Computed values

Task: estimate the r²SCAN result for Cr3FeAl2 [P4mm, no. 99].
Answer: Cr–Cr nearest-neighbor distance 2.47 Å, first-neighbor distance r(Cr–Fe) 2.49 Å, first-neighbor distance r(Fe–Al) 2.57 Å and first-neighbor distance r(Cr–Al) 2.58 Å

Q: What does r2SCAN+rVV10 give for Sb2TeSe2 [Pnma, no. 62]?
A: The first-neighbor distance r(Sb–Se) is 2.61 Å and the first-neighbor distance r(Sb–Te) is 2.80 Å.

Task: estimate the r2SCAN+rVV10 result for BaSr2SnN [P4/mmm, no. 123].
Answer: first-neighbor distance r(Sr–N) 2.64 Å, first-neighbor distance r(Ba–N) 2.66 Å and first-neighbor distance r(Ba–Sn) 3.74 Å

Q: What does r²SCAN give for ScPdSi2 [Cmcm]?
A: The Si–Si nearest-neighbor distance is 2.33 Å, the first-neighbor distance r(Pd–Si) is 2.34 Å and the first-neighbor distance r(Sc–Si) is 2.84 Å.